DFT results

Bi3SbSeTe5 [#8], two-dimensional crystal, thickness of 3 layers; MACE-MPA-0+D3(BJ) (machine-learned potential); energy of cleavage: 0.45 J/m2
AuGaS2 [#160], two-dimensional crystal, 1L; PBE+D3(BJ); energy of cleavage: 0.46 J/m2
ordered Zr0.5Ti0.5NCl [#25], two-dimensional crystal, 1L; PBE+D3(BJ); energy of cleavage: 0.26 J/m2
Ti3SnS8 [#164], two-dimensional crystal, 1L; r²SCAN+rVV10; energy of cleavage: 0.31 J/m2
MoPBr [P63mc], sheet, 2 layers; PET-MAD-S 1.6+D3(BJ) (machine-learned potential); energy of cleavage: 0.58 J/m2
Zn2PI [#160], two-dimensional crystal, thickness of 2 layers; SevenNet-l3i5+D3(BJ) (machine-learned potential); energy of cleavage: 0.44 J/m2
Mo3S4Se2 [#8], two-dimensional crystal, 1L; LDA; energy of cleavage: 0.29 J/m2
BiSbSTe2 [#160], two-dimensional crystal, thickness of 3 layers; PBE+D3(BJ); energy of cleavage: 0.57 J/m2
BiSbSe2Te [#12], two-dimensional crystal, thickness of 2 layers; PET-OMAD-S+D3(BJ) (machine-learned potential); energy of cleavage: 0.70 J/m2
ordered InSe0.5S0.5 [#160], two-dimensional crystal, 1L; PBE+D3(BJ); energy of cleavage: 0.30 J/m2
ordered Hf0.8Zr0.2Se2 [#12], two-dimensional crystal, 1L; r²SCAN+D3(BJ); energy of cleavage: 0.34 J/m2
beta-gallium monosulfide, two-dimensional crystal, thickness of 4 layers; PET-OMAD-S+D3(BJ) (machine-learned potential); energy of cleavage: 0.46 J/m2
InSb3Te6 [#8], two-dimensional crystal, 1L; PBE+D3(BJ); energy of cleavage: 0.47 J/m2
1T-SnSe2 [P-3m1], sheet, 3 layers; SevenNet-l3i5+D3(BJ) (machine-learned potential); energy of cleavage: 0.34 J/m2
BiI3 (bismuth(III) iodide) [#162], two-dimensional crystal, 1L; PET-MAD-S 1.6+D3(BJ) (machine-learned potential); energy of cleavage: 0.18 J/m2
CuGaBr4 [P2/m], sheet, 3 layers; PBE+D3(BJ); energy of cleavage: 0.26 J/m2